First-principles data

Q: What does LAK on r2SCAN geometries give for a Zn atom (neighbours O at 1.86, 1.92, 2.06 and 2.08 Å; nearest metal Ga at 2.83 Å; 4.13 Å from the defect) at interstitial H (charge 0; as H on metal; nearest metals In at 2.0 Å, Ga at 2.1 Å, Ga at 2.7 Å, Ga at 2.7 Å and In at 2.8 Å) in a-InGaZnO4 (cooling rate 3 K/ps) (remark: a learned potential made the glass; the structure isn't a minimum in HSE06; this form is never the stable one in HSE06)?
A: The integrated s spin density within the atom's PAW sphere is 0.000 electrons, the spin-up minus spin-down p occupancy of the atom's PAW sphere is 0.003 electrons and the on-site d spin population (PAW sphere) is 0.006 electrons.